Simulation summary

InPt2SrTi (I-4m2, tetragonal) was studied in r2SCAN meta-GGA, where its formation energy equals -0.80 eV/atom.

Within r2SCAN meta-GGA, In3SSe (P2/m, monoclinic) is found to have a formation energy of -0.49 eV/atom.